Relaxed structures from a DFT study of atomic H adsorbed on Si-terminated NiSi2(111) precovered with 5.2 CH2CHCH2 per nm²

They can include metastable forms and reference structures, such as a clean host or a free molecule. Learned potentials proposed many of the starting structures, and made any amorphous part.

A slab (C18H31Ni36Si72), relaxed in rev-vdW-DF2 with the first 54 atoms held:
157
Lattice="11.5344 0 0 -5.7672 9.9891 0 0 0 30" pbc="T T F"
Si 0 2.22 6
Si 3.845 2.22 6
Si 7.69 2.22 6
Si -1.922 5.55 6
Si 1.922 5.55 6
Si 5.767 5.55 6
Si -3.845 8.879 6
Si 0 8.879 6
Si 3.845 8.879 6
Ni 1.922 1.11 6.785
Ni 5.767 1.11 6.785
Ni 9.612 1.11 6.785
Ni 0 4.44 6.785
Ni 3.845 4.44 6.785
Ni 7.69 4.44 6.785
Ni -1.922 7.769 6.785
Ni 1.922 7.769 6.785
Ni 5.767 7.769 6.785
Si 0 0 7.57
Si 3.845 0 7.57
Si 7.69 0 7.57
Si -1.922 3.33 7.57
Si 1.922 3.33 7.57
Si 5.767 3.33 7.57
Si -3.845 6.659 7.57
Si 0 6.659 7.57
Si 3.845 6.659 7.57
Si 1.922 1.11 9.139
Si 5.767 1.11 9.139
Si 9.612 1.11 9.139
Si 0 4.44 9.139
Si 3.845 4.44 9.139
Si 7.69 4.44 9.139
Si -1.922 7.769 9.139
Si 1.922 7.769 9.139
Si 5.767 7.769 9.139
Ni 0 0 9.924
Ni 3.845 0 9.924
Ni 7.69 0 9.924
Ni -1.922 3.33 9.924
Ni 1.922 3.33 9.924
Ni 5.767 3.33 9.924
Ni -3.845 6.659 9.924
Ni 0 6.659 9.924
Ni 3.845 6.659 9.924
Si 0 2.22 10.709
Si 3.845 2.22 10.709
Si 7.69 2.22 10.709
Si -1.922 5.55 10.709
Si 1.922 5.55 10.709
Si 5.767 5.55 10.709
Si -3.845 8.879 10.709
Si 0 8.879 10.709
Si 3.845 8.879 10.709
Si -1.906 3.323 12.292
Si 1.954 3.309 12.265
Si 5.813 3.337 12.294
Si 0.007 6.638 12.291
Si 3.885 6.644 12.292
Si -3.841 6.66 12.326
Si -5.727 9.963 12.292
Si -1.898 9.95 12.292
Si 1.957 9.969 12.302
Ni 0.029 2.207 13.006
Ni 3.889 2.196 12.976
Ni -1.915 5.532 13.023
Ni 1.943 5.531 13.001
Ni 0.028 8.847 13.044
Ni 3.898 8.853 13.048
Ni 7.72 2.209 13.053
Ni 5.778 5.549 13.116
Ni -3.825 8.879 13.119
Si 1.965 1.135 13.79
Si 5.785 1.092 13.775
Si 9.658 1.094 13.765
Si 0.017 4.428 13.792
Si 3.847 4.396 13.762
Si -1.898 7.731 13.847
Si 1.963 7.733 13.767
Si 7.72 4.433 13.863
Si 5.795 7.764 13.965
Si 0.086 2.193 15.421
Si 3.959 2.155 15.404
Si 2.01 5.473 15.411
Si 7.739 2.197 15.511
Si -1.859 5.49 15.498
Si 0.073 8.788 15.496
Si 3.91 8.873 15.521
Si 5.858 5.599 15.645
Si -3.781 8.814 15.616
Ni 5.858 1.01 16.009
Ni 2.03 1.056 16.015
Ni 9.665 1.106 15.992
Ni 0.089 4.392 16.035
Ni 3.994 4.376 15.975
Ni 2.008 7.715 15.995
Ni 7.751 4.416 16.126
Ni -1.835 7.684 16.104
Ni 5.791 7.809 16.274
Si 1.996 9.927 16.84
Si 5.843 3.235 16.924
Si -1.84 3.291 16.905
Si 0.123 6.585 16.913
Si -1.82 9.929 16.91
Si 0.062 0.197 17.009
Si 3.756 6.51 16.967
Si -3.747 6.636 17.063
H 2.475 2.859 17.752
Si 1.218 3.704 17.899
C 7.804 0.091 18.748
C 3.179 5.835 18.712
C 0.14 1.048 18.779
C 5.472 2.895 18.813
C -1.416 3.124 18.769
C 0.626 6.356 18.762
H -3.193 9.368 18.787
C -2.263 9.969 18.793
H 8.024 1.164 18.898
C 0.017 2.588 18.95
H 4.37 2.977 18.859
C 1.735 5.291 18.915
H 5.723 1.838 18.974
H 3.893 5.045 18.985
C -3.646 6.572 19.001
H 3.918 8.909 18.952
H 3.223 1.01 19.066
H 1.022 9.925 19.145
H 1.083 0.713 19.234
H -1.508 4.135 19.205
H 7.901 5.489 19.215
H 0.948 7.324 19.182
H 9.376 2.496 19.289
H -0.277 6.038 19.314
H -2.672 6.98 19.312
H 10.875 0.577 19.376
H 3.333 6.658 19.429
H 5.756 6.979 19.383
C 3.022 9.236 19.496
H -0.954 8.387 19.59
C 6.767 7.238 19.722
C 6.111 3.747 19.845
C -1.334 9.393 19.799
H 5.829 4.805 19.855
H 0.31 2.779 20.004
H 1.714 4.951 19.972
C -4.636 8.125 20.716
H 7.289 2.271 20.826
C 6.983 3.319 20.767
C 2.87 8.857 20.769
C 4.79 0.005 20.941
H -3.655 8.432 21.087
H 4.439 1.009 21.195
H 6.026 8.578 21.19
H 3.616 8.24 21.276
H 1.993 9.148 21.352
H 7.411 4.004 21.501
H -0.321 9.503 21.661

A slab (C18H31Ni36Si72), relaxed in rev-vdW-DF2 with the first 54 atoms held:
157
Lattice="11.5344 0 0 -5.7672 9.9891 0 0 0 30" pbc="T T F"
Si 0 2.22 6
Si 3.845 2.22 6
Si 7.69 2.22 6
Si -1.922 5.55 6
Si 1.922 5.55 6
Si 5.767 5.55 6
Si -3.845 8.879 6
Si 0 8.879 6
Si 3.845 8.879 6
Ni 1.922 1.11 6.785
Ni 5.767 1.11 6.785
Ni 9.612 1.11 6.785
Ni 0 4.44 6.785
Ni 3.845 4.44 6.785
Ni 7.69 4.44 6.785
Ni -1.922 7.769 6.785
Ni 1.922 7.769 6.785
Ni 5.767 7.769 6.785
Si 0 0 7.57
Si 3.845 0 7.57
Si 7.69 0 7.57
Si -1.922 3.33 7.57
Si 1.922 3.33 7.57
Si 5.767 3.33 7.57
Si -3.845 6.659 7.57
Si 0 6.659 7.57
Si 3.845 6.659 7.57
Si 1.922 1.11 9.139
Si 5.767 1.11 9.139
Si 9.612 1.11 9.139
Si 0 4.44 9.139
Si 3.845 4.44 9.139
Si 7.69 4.44 9.139
Si -1.922 7.769 9.139
Si 1.922 7.769 9.139
Si 5.767 7.769 9.139
Ni 0 0 9.924
Ni 3.845 0 9.924
Ni 7.69 0 9.924
Ni -1.922 3.33 9.924
Ni 1.922 3.33 9.924
Ni 5.767 3.33 9.924
Ni -3.845 6.659 9.924
Ni 0 6.659 9.924
Ni 3.845 6.659 9.924
Si 0 2.22 10.709
Si 3.845 2.22 10.709
Si 7.69 2.22 10.709
Si -1.922 5.55 10.709
Si 1.922 5.55 10.709
Si 5.767 5.55 10.709
Si -3.845 8.879 10.709
Si 0 8.879 10.709
Si 3.845 8.879 10.709
Si -1.899 3.324 12.294
Si 1.956 3.307 12.268
Si 5.805 3.336 12.293
Si 0.007 6.646 12.284
Si 3.894 6.648 12.288
Si -3.828 6.665 12.332
Si -5.711 9.962 12.298
Si -1.908 9.957 12.295
Si 1.953 9.979 12.294
Ni 0.044 2.199 13.013
Ni 3.879 2.196 12.99
Ni -1.897 5.536 13.033
Ni 1.947 5.532 12.991
Ni 0.017 8.861 13.026
Ni 3.903 8.86 13.037
Ni 7.717 2.218 13.052
Ni 5.786 5.553 13.096
Ni -3.815 8.882 13.151
Si 9.652 1.092 13.743
Si 1.954 7.743 13.709
Si 5.783 1.094 13.789
Si 0.031 4.428 13.794
Si 3.857 4.403 13.766
Si 1.976 1.131 13.881
Si 7.721 4.444 13.855
Si -1.887 7.737 13.871
Si 5.795 7.765 13.96
Si 0.041 2.194 15.39
Si 3.956 2.211 15.416
Si 2.011 5.498 15.377
Si 7.709 2.196 15.503
Si -1.854 5.496 15.511
Si 0.056 8.809 15.476
Si 3.922 8.878 15.511
Si 5.875 5.62 15.633
Si -3.755 8.89 15.644
Ni 2.002 7.774 15.91
Ni 5.819 1.025 16.03
Ni 9.649 1.117 15.971
Ni 0.1 4.385 16.047
Ni 4.008 4.429 15.99
Ni 7.753 4.415 16.116
Ni -1.817 7.683 16.137
Ni 2.014 1.186 16.159
Ni 5.815 7.829 16.266
Si 1.985 9.939 16.834
Si -1.859 3.296 16.891
Si 5.838 3.265 16.927
Si 0.197 6.581 16.915
Si 0.02 0.136 16.984
Si 3.604 6.5 17.034
Si -1.81 9.924 16.969
Si -3.749 6.644 17.055
H 2.218 2.073 17.523
Si 1.22 3.344 17.728
H 3.436 3.961 18.646
C 2.488 5.918 18.637
C 1.068 6.538 18.647
C 7.876 0.036 18.75
C -1.411 3.094 18.75
C -0.007 0.894 18.774
C 5.638 2.852 18.815
C 2.437 4.386 18.8
H -3.181 9.299 18.841
H 8.186 1.082 18.927
C -0.026 2.433 18.903
H 4.619 2.431 18.856
H 3.86 8.649 18.853
C -2.237 9.876 18.86
H 6.32 2.015 19.013
C -3.69 6.531 18.989
H 1.113 7.575 19.007
H 3.272 0.904 19.202
H -1.391 4.118 19.166
H 7.778 5.445 19.172
H 1.098 9.934 19.179
H 0.891 0.499 19.273
H 10.672 0.467 19.32
H 9.338 2.551 19.302
H -2.696 6.86 19.329
H 0.437 5.976 19.367
H 5.736 7.046 19.361
H 3.028 6.327 19.51
H -0.977 8.209 19.544
C 3.057 9.097 19.452
H 5.208 4.815 19.745
C 6.755 7.236 19.723
C 5.817 3.908 19.845
C -1.29 9.228 19.8
H 0.336 2.656 19.928
H 2.161 4.152 19.85
C -4.608 8.068 20.758
C 2.982 8.787 20.751
C 6.664 3.815 20.877
C -0.828 9.781 20.929
H 7.29 2.929 21.02
H -3.614 8.299 21.149
H 4.66 0.807 21.226
H 3.7 8.108 21.217
H 6.077 8.551 21.243
H 2.203 9.202 21.395
H 6.766 4.622 21.603
H -0.156 9.236 21.593

A slab (C18H31Ni36Si72), relaxed in rev-vdW-DF2 with the first 54 atoms held:
157
Lattice="11.5344 0 0 -5.7672 9.9891 0 0 0 30" pbc="T T F"
Si 0 2.22 6
Si 3.845 2.22 6
Si 7.69 2.22 6
Si -1.922 5.55 6
Si 1.922 5.55 6
Si 5.767 5.55 6
Si -3.845 8.879 6
Si 0 8.879 6
Si 3.845 8.879 6
Ni 1.922 1.11 6.785
Ni 5.767 1.11 6.785
Ni 9.612 1.11 6.785
Ni 0 4.44 6.785
Ni 3.845 4.44 6.785
Ni 7.69 4.44 6.785
Ni -1.922 7.769 6.785
Ni 1.922 7.769 6.785
Ni 5.767 7.769 6.785
Si 0 0 7.57
Si 3.845 0 7.57
Si 7.69 0 7.57
Si -1.922 3.33 7.57
Si 1.922 3.33 7.57
Si 5.767 3.33 7.57
Si -3.845 6.659 7.57
Si 0 6.659 7.57
Si 3.845 6.659 7.57
Si 1.922 1.11 9.139
Si 5.767 1.11 9.139
Si 9.612 1.11 9.139
Si 0 4.44 9.139
Si 3.845 4.44 9.139
Si 7.69 4.44 9.139
Si -1.922 7.769 9.139
Si 1.922 7.769 9.139
Si 5.767 7.769 9.139
Ni 0 0 9.924
Ni 3.845 0 9.924
Ni 7.69 0 9.924
Ni -1.922 3.33 9.924
Ni 1.922 3.33 9.924
Ni 5.767 3.33 9.924
Ni -3.845 6.659 9.924
Ni 0 6.659 9.924
Ni 3.845 6.659 9.924
Si 0 2.22 10.709
Si 3.845 2.22 10.709
Si 7.69 2.22 10.709
Si -1.922 5.55 10.709
Si 1.922 5.55 10.709
Si 5.767 5.55 10.709
Si -3.845 8.879 10.709
Si 0 8.879 10.709
Si 3.845 8.879 10.709
Si -1.892 3.32 12.293
Si 1.958 3.299 12.266
Si 5.812 3.338 12.291
Si 0.008 6.646 12.287
Si 3.883 6.648 12.287
Si -3.837 6.68 12.33
Si -5.717 9.957 12.296
Si -1.902 9.954 12.298
Si 1.956 9.971 12.299
Ni 0.052 2.185 13.017
Ni 3.887 2.192 12.985
Ni 7.725 2.215 13.048
Ni -1.911 5.539 13.012
Ni 1.94 5.532 12.991
Ni 0.029 8.852 13.048
Ni 3.895 8.852 13.042
Ni 5.779 5.56 13.101
Ni -3.817 8.9 13.155
Si 9.658 1.089 13.749
Si 3.848 4.401 13.731
Si 5.792 1.091 13.773
Si 0.019 4.424 13.758
Si 7.721 4.443 13.838
Si -1.892 7.737 13.849
Si 1.963 7.728 13.768
Si 1.99 1.139 13.915
Si 5.796 7.777 13.957
Si 0.075 2.173 15.41
Si 3.991 2.182 15.406
Si 2.006 5.455 15.393
Si 7.74 2.218 15.5
Si -1.86 5.512 15.475
Si 0.063 8.796 15.509
Si 3.89 8.873 15.506
Si 5.863 5.647 15.619
Si -3.773 8.899 15.68
Ni 4.018 4.397 15.933
Ni 5.876 1.022 16.008
Ni 9.651 1.108 15.976
Ni 0.061 4.368 15.989
Ni 1.993 7.702 15.996
Ni 7.747 4.45 16.097
Ni -1.847 7.696 16.104
Ni 2.074 1.165 16.216
Ni 5.792 7.854 16.265
Si -1.871 3.308 16.869
Si 5.861 3.281 16.89
Si 0.131 6.544 16.903
Si 3.744 6.499 16.949
Si 2.003 9.911 16.857
Si 0.031 0.185 17.015
Si -3.758 6.659 17.049
Si -1.773 9.924 16.98
H 2.291 2.466 17.564
Si 1.16 3.558 17.798
C -1.471 3.143 18.736
C 3.202 5.689 18.651
C 0.642 6.184 18.734
C 7.88 0.038 18.779
C -0.009 1.004 18.784
H 4.486 2.759 18.844
C 5.582 2.901 18.775
H 3.921 4.883 18.843
C 1.77 5.117 18.838
H 8.232 1.073 18.935
H 6.039 1.913 18.91
C -0.063 2.545 18.922
C -1.51 9.71 18.909
C -3.695 6.57 18.984
H -1.208 8.651 18.987
H 3.919 8.755 19.048
H 5.122 0.337 19.173
H -1.52 4.162 19.157
H 7.953 5.489 19.179
H 5.678 6.974 19.187
H 0.967 7.122 19.217
H 1.098 9.976 19.198
H 0.9 0.645 19.281
H 10.678 0.566 19.337
H 9.291 2.562 19.267
H -0.257 5.837 19.273
H -2.772 7.055 19.343
H 3.364 6.446 19.436
C 2.982 9.069 19.525
C 6.636 7.088 19.708
H -3.507 9.364 19.736
C 3.136 0.023 19.825
C 6.079 3.808 19.84
H 1.755 4.74 19.883
H 5.69 4.83 19.859
H 0.262 2.76 19.962
C 3.128 0.996 20.746
C 2.672 8.588 20.735
H 7.371 2.444 20.841
C 6.954 3.454 20.789
H 3.985 1.656 20.902
C 6.641 7.671 20.912
H 1.743 8.871 21.239
H 3.328 7.896 21.266
H 2.259 1.155 21.389
H 5.718 8.021 21.377
H 7.279 4.166 21.55
H -3.968 7.829 21.472

A slab (C18H31Ni36Si72), relaxed in rev-vdW-DF2 with the first 54 atoms held:
157
Lattice="11.5344 0 0 -5.7672 9.9891 0 0 0 30" pbc="T T F"
Si 0 2.22 6
Si 3.845 2.22 6
Si 7.69 2.22 6
Si -1.922 5.55 6
Si 1.922 5.55 6
Si 5.767 5.55 6
Si -3.845 8.879 6
Si 0 8.879 6
Si 3.845 8.879 6
Ni 1.922 1.11 6.785
Ni 5.767 1.11 6.785
Ni 9.612 1.11 6.785
Ni 0 4.44 6.785
Ni 3.845 4.44 6.785
Ni 7.69 4.44 6.785
Ni -1.922 7.769 6.785
Ni 1.922 7.769 6.785
Ni 5.767 7.769 6.785
Si 0 0 7.57
Si 3.845 0 7.57
Si 7.69 0 7.57
Si -1.922 3.33 7.57
Si 1.922 3.33 7.57
Si 5.767 3.33 7.57
Si -3.845 6.659 7.57
Si 0 6.659 7.57
Si 3.845 6.659 7.57
Si 1.922 1.11 9.139
Si 5.767 1.11 9.139
Si 9.612 1.11 9.139
Si 0 4.44 9.139
Si 3.845 4.44 9.139
Si 7.69 4.44 9.139
Si -1.922 7.769 9.139
Si 1.922 7.769 9.139
Si 5.767 7.769 9.139
Ni 0 0 9.924
Ni 3.845 0 9.924
Ni 7.69 0 9.924
Ni -1.922 3.33 9.924
Ni 1.922 3.33 9.924
Ni 5.767 3.33 9.924
Ni -3.845 6.659 9.924
Ni 0 6.659 9.924
Ni 3.845 6.659 9.924
Si 0 2.22 10.709
Si 3.845 2.22 10.709
Si 7.69 2.22 10.709
Si -1.922 5.55 10.709
Si 1.922 5.55 10.709
Si 5.767 5.55 10.709
Si -3.845 8.879 10.709
Si 0 8.879 10.709
Si 3.845 8.879 10.709
Si -1.899 3.332 12.293
Si 1.956 3.305 12.279
Si 5.796 3.322 12.298
Si 3.885 6.646 12.278
Si -3.826 6.656 12.311
Si 0.012 6.662 12.285
Si -5.712 9.959 12.294
Si -1.916 9.959 12.308
Si 1.948 9.987 12.295
Ni 0.036 2.192 13.011
Ni 3.872 2.193 13.015
Ni 1.944 5.536 12.984
Ni -1.9 5.557 13.036
Ni 0.024 8.878 13.024
Ni 3.893 8.857 13.023
Ni 7.719 2.225 13.059
Ni 5.785 5.545 13.068
Ni -3.827 8.851 13.139
Si 9.645 1.083 13.74
Si 5.783 1.105 13.814
Si 0.026 4.432 13.769
Si 3.858 4.406 13.777
Si 7.722 4.455 13.847
Si 1.953 7.749 13.751
Si 1.969 1.112 13.862
Si -1.875 7.757 13.873
Si 5.782 7.757 13.949
Si 0.036 2.212 15.39
Si 1.997 5.482 15.355
Si 7.719 2.219 15.517
Si 3.917 2.262 15.526
Si -1.826 5.552 15.522
Si 5.924 5.611 15.535
Si 0.097 8.852 15.482
Si 3.931 8.885 15.46
Si -3.715 8.941 15.631
Ni 9.651 1.119 15.968
Ni 0.083 4.404 16.01
Ni 4.031 4.507 16.001
Ni 2.03 7.758 15.968
Ni 5.824 1.072 16.052
Ni 1.979 1.233 16.128
Ni 7.799 4.443 16.104
Ni -1.78 7.752 16.138
Ni 5.887 7.85 16.268
Si 0.049 0.146 16.95
Si -1.83 3.305 16.883
Si 5.854 3.327 16.928
Si 0.21 6.583 16.932
Si 1.994 9.942 16.856
Si 3.935 0.032 16.982
Si -3.696 6.675 17.035
Si 3.428 6.407 17.185
Si 1.283 3.099 17.558
H 4.791 7.204 17.585
H 3.443 3.835 18.572
C -1.368 3.054 18.727
C 2.408 4.16 18.732
C 2.359 5.704 18.698
C 0.933 6.309 18.712
C 7.865 0.009 18.777
C -0.075 0.797 18.758
C -0.009 2.332 18.832
C 5.75 2.93 18.823
C 3.495 0.009 18.871
H 4.798 2.376 18.889
H 3.822 8.597 18.902
H -3.177 9.363 18.862
H 8.238 1.029 18.98
H 6.543 2.193 19.009
C -3.591 6.579 18.975
H 3.164 1.021 19.162
H -1.293 4.069 19.157
H 7.937 5.491 19.161
H 0.963 7.293 19.204
H 1.076 9.962 19.185
H 0.782 0.361 19.295
H 10.562 0.412 19.261
H 9.371 2.538 19.294
H 0.249 5.666 19.297
H -2.603 6.961 19.276
H 5.829 6.958 19.453
C 2.979 9.003 19.47
H 2.876 6.069 19.605
H -0.907 8.45 19.64
H 0.416 2.581 19.823
H 2.13 3.819 19.75
H 5.093 4.829 19.75
C 6.849 7.224 19.753
C -1.298 9.454 19.85
C 5.803 4 19.853
C 2.818 8.598 20.735
C -4.527 8.077 20.773
C 6.644 3.996 20.893
C 4.866 0.096 20.962
H 7.364 3.185 21.037
H -3.538 8.38 21.125
H 4.507 1.098 21.211
H 3.506 7.884 21.194
H 6.145 8.5 21.291
H 1.999 8.966 21.358
H 6.653 4.806 21.624
H -0.203 9.624 21.662

A slab (C18H31Ni36Si72), relaxed in rev-vdW-DF2 with the first 54 atoms held:
157
Lattice="11.5344 0 0 -5.7672 9.9891 0 0 0 30" pbc="T T F"
Si 0 2.22 6
Si 3.845 2.22 6
Si 7.69 2.22 6
Si -1.922 5.55 6
Si 1.922 5.55 6
Si 5.767 5.55 6
Si -3.845 8.879 6
Si 0 8.879 6
Si 3.845 8.879 6
Ni 1.922 1.11 6.785
Ni 5.767 1.11 6.785
Ni 9.612 1.11 6.785
Ni 0 4.44 6.785
Ni 3.845 4.44 6.785
Ni 7.69 4.44 6.785
Ni -1.922 7.769 6.785
Ni 1.922 7.769 6.785
Ni 5.767 7.769 6.785
Si 0 0 7.57
Si 3.845 0 7.57
Si 7.69 0 7.57
Si -1.922 3.33 7.57
Si 1.922 3.33 7.57
Si 5.767 3.33 7.57
Si -3.845 6.659 7.57
Si 0 6.659 7.57
Si 3.845 6.659 7.57
Si 1.922 1.11 9.139
Si 5.767 1.11 9.139
Si 9.612 1.11 9.139
Si 0 4.44 9.139
Si 3.845 4.44 9.139
Si 7.69 4.44 9.139
Si -1.922 7.769 9.139
Si 1.922 7.769 9.139
Si 5.767 7.769 9.139
Ni 0 0 9.924
Ni 3.845 0 9.924
Ni 7.69 0 9.924
Ni -1.922 3.33 9.924
Ni 1.922 3.33 9.924
Ni 5.767 3.33 9.924
Ni -3.845 6.659 9.924
Ni 0 6.659 9.924
Ni 3.845 6.659 9.924
Si 0 2.22 10.709
Si 3.845 2.22 10.709
Si 7.69 2.22 10.709
Si -1.922 5.55 10.709
Si 1.922 5.55 10.709
Si 5.767 5.55 10.709
Si -3.845 8.879 10.709
Si 0 8.879 10.709
Si 3.845 8.879 10.709
Si -1.915 3.334 12.287
Si 1.945 3.299 12.281
Si 5.778 3.338 12.293
Si 3.863 6.64 12.288
Si -3.825 6.66 12.289
Si 0.028 6.656 12.277
Si -5.717 9.938 12.304
Si -1.879 9.97 12.288
Si 1.951 9.977 12.297
Ni 0.006 2.185 12.996
Ni 3.866 2.197 13.02
Ni 7.694 2.233 13.045
Ni 1.933 5.518 12.999
Ni -1.899 5.57 13.029
Ni 0.047 8.86 13.045
Ni 5.786 5.57 13.056
Ni 3.875 8.838 13.056
Ni -3.765 8.856 13.1
Si 9.611 1.073 13.724
Si 1.954 1.113 13.835
Si 5.769 1.098 13.802
Si 0.018 4.42 13.779
Si 3.862 4.421 13.796
Si 7.702 4.459 13.81
Si 1.958 7.707 13.855
Si -1.85 7.756 13.915
Si 5.808 7.784 13.899
Si -0.055 2.166 15.35
Si 1.973 5.39 15.417
Si -1.834 5.516 15.424
Si 7.653 2.228 15.49
Si 3.851 2.252 15.542
Si 5.828 5.632 15.515
Si 0.129 8.843 15.451
Si -3.695 8.92 15.536
Si 3.888 8.76 15.559
Ni 9.547 1.053 15.944
Ni 5.773 1.062 16.035
Ni 0.007 4.344 16.029
Ni 3.974 4.471 16.025
Ni 1.895 1.192 16.096
Ni 7.752 4.459 16.054
Ni 1.971 7.639 16.114
Ni -1.754 7.73 16.231
Ni 5.927 7.866 16.203
Si 9.607 3.266 16.829
Si -0.035 0.104 16.85
Si 5.806 3.349 16.929
Si -3.733 6.615 16.881
Si 1.951 9.905 16.887
Si 3.861 0.069 16.967
Si 0.168 6.465 17.034
Si 3.233 6.219 17.487
Si 1.12 2.949 17.574
H -1.235 7.415 17.669
C 5.873 7.481 18.261
H 3.28 3.645 18.61
H 5.208 5.483 18.608
C 4.786 6.499 18.583
C -0.276 0.656 18.672
C -1.597 2.874 18.67
C 7.272 7 18.657
H 5.639 8.432 18.739
H 0.626 9.226 18.728
C -0.228 2.185 18.793
H 7.084 2.602 18.835
C 6.028 2.908 18.824
C 2.228 3.899 18.82
C 2.073 5.432 18.85
C 0.643 6.01 18.842
C 1.603 9.744 18.779
C 3.438 0.165 18.867
H 5.421 1.989 18.895
H -3.371 9.792 18.856
H 10.325 0.242 19.083
H 3.383 1.239 19.116
H 9.132 2.255 19.101
H -3.636 7.802 19.069
H 7.157 0.74 19.21
H -1.601 3.838 19.21
H 0.547 0.23 19.272
H -0.107 5.326 19.277
H 2.807 7.992 19.328
H 7.276 6.148 19.351
H 0.619 6.935 19.444
H 4.425 6.685 19.615
H -1.471 8.319 19.74
C 2.503 8.982 19.677
H 0.168 2.417 19.799
H 1.986 3.463 19.81
H 2.544 5.773 19.792
C -1.555 9.403 19.893
C 5.763 3.755 20.017
H 4.717 4.008 20.224
H 7.759 3.917 20.729
C 6.703 4.158 20.882
C 2.931 9.403 20.873
C -0.997 9.942 20.983
H 4.716 1.027 21.186
H 8.422 0.396 21.267
H 3.58 8.783 21.495
H -0.451 9.331 21.703
H 6.45 4.745 21.766

A slab (C18H30Ni36Si72), relaxed in rev-vdW-DF2 with the first 54 atoms held:
156
Lattice="11.5344 0 0 -5.7672 9.9891 0 0 0 30" pbc="T T F"
Si 0 2.22 6
Si 3.845 2.22 6
Si 7.69 2.22 6
Si -1.922 5.55 6
Si 1.922 5.55 6
Si 5.767 5.55 6
Si -3.845 8.879 6
Si 0 8.879 6
Si 3.845 8.879 6
Ni 1.922 1.11 6.785
Ni 5.767 1.11 6.785
Ni 9.612 1.11 6.785
Ni 0 4.44 6.785
Ni 3.845 4.44 6.785
Ni 7.69 4.44 6.785
Ni -1.922 7.769 6.785
Ni 1.922 7.769 6.785
Ni 5.767 7.769 6.785
Si 0 0 7.57
Si 3.845 0 7.57
Si 7.69 0 7.57
Si -1.922 3.33 7.57
Si 1.922 3.33 7.57
Si 5.767 3.33 7.57
Si -3.845 6.659 7.57
Si 0 6.659 7.57
Si 3.845 6.659 7.57
Si 1.922 1.11 9.139
Si 5.767 1.11 9.139
Si 9.612 1.11 9.139
Si 0 4.44 9.139
Si 3.845 4.44 9.139
Si 7.69 4.44 9.139
Si -1.922 7.769 9.139
Si 1.922 7.769 9.139
Si 5.767 7.769 9.139
Ni 0 0 9.924
Ni 3.845 0 9.924
Ni 7.69 0 9.924
Ni -1.922 3.33 9.924
Ni 1.922 3.33 9.924
Ni 5.767 3.33 9.924
Ni -3.845 6.659 9.924
Ni 0 6.659 9.924
Ni 3.845 6.659 9.924
Si 0 2.22 10.709
Si 3.845 2.22 10.709
Si 7.69 2.22 10.709
Si -1.922 5.55 10.709
Si 1.922 5.55 10.709
Si 5.767 5.55 10.709
Si -3.845 8.879 10.709
Si 0 8.879 10.709
Si 3.845 8.879 10.709
Si -1.902 3.331 12.289
Si 1.96 3.301 12.272
Si 5.81 3.334 12.297
Si -3.845 6.675 12.322
Si 0.006 6.655 12.283
Si 3.89 6.65 12.289
Si -5.714 9.96 12.302
Si -1.892 9.96 12.304
Si 1.962 9.978 12.3
Ni 0.037 2.192 13.003
Ni 3.886 2.193 13.005
Ni 7.725 2.221 13.05
Ni 1.945 5.537 12.981
Ni -1.926 5.558 13.011
Ni 0.04 8.856 13.04
Ni 5.781 5.552 13.104
Ni -3.806 8.888 13.119
Ni 3.901 8.852 13.051
Si 0.011 4.438 13.714
Si 3.848 4.403 13.748
Si 5.794 1.094 13.788
Si 9.655 1.093 13.755
Si 1.965 7.731 13.761
Si 1.975 1.129 13.874
Si 7.723 4.443 13.86
Si -1.886 7.753 13.867
Si 5.815 7.771 13.945
Si 0.062 2.213 15.407
Si 2.016 5.489 15.379
Si 3.973 2.204 15.478
Si 7.749 2.209 15.507
Si -1.879 5.551 15.488
Si 0.09 8.808 15.505
Si 3.938 8.887 15.52
Si 5.892 5.64 15.625
Si -3.744 8.96 15.629
Ni 0.042 4.423 15.925
Ni 5.861 1.027 16.026
Ni 9.678 1.115 15.986
Ni 4.028 4.41 15.952
Ni 2.03 7.728 15.99
Ni 2.029 1.27 16.142
Ni 7.764 4.429 16.126
Ni -1.82 7.742 16.131
Ni 5.853 7.86 16.243
Si 2.011 9.934 16.842
Si -1.813 3.315 16.875
Si 5.868 3.258 16.926
Si 0.17 6.548 16.906
Si 3.811 6.544 16.913
Si 3.951 0.004 16.961
Si 0.079 0.186 17.007
Si -3.725 6.671 17.053
Si 1.349 3.401 17.552
C 3.298 5.688 18.588
C -1.312 3.115 18.717
C 1.912 5.001 18.69
C 0.761 6.049 18.687
C 7.866 0.054 18.753
C 0.098 0.966 18.783
C 0.103 2.507 18.829
C 5.516 2.87 18.814
H 4.086 4.958 18.811
H -3.151 9.347 18.837
H 8.165 1.105 18.925
H 5.804 1.818 18.944
H 4.412 2.911 18.867
H 3.936 8.798 18.891
C -2.217 9.941 18.854
C -3.64 6.547 18.991
H 3.278 0.966 19.19
H -1.349 4.124 19.16
H 7.89 5.459 19.174
H -0.12 5.658 19.22
H 1.092 6.955 19.227
H 1.086 9.94 19.172
H 1 0.572 19.274
H 9.479 2.515 19.27
H -2.662 6.931 19.32
H 10.778 0.58 19.363
H 3.347 6.453 19.38
H 5.765 6.967 19.372
C 3.044 9.113 19.446
H -0.873 8.319 19.507
H 1.903 4.534 19.697
C 6.777 7.21 19.72
H 0.505 2.785 19.825
C -1.26 9.305 19.796
C 6.139 3.709 19.868
H 5.835 4.76 19.913
C -4.621 8.076 20.732
C 2.87 8.651 20.69
H 7.359 2.233 20.797
C 7.029 3.274 20.77
C -0.882 9.835 20.965
H -3.638 8.362 21.114
H 3.595 7.982 21.158
H 6.043 8.529 21.211
H 4.531 0.827 21.291
H 2.001 8.931 21.288
H 7.447 3.948 21.519
H -0.205 9.306 21.639
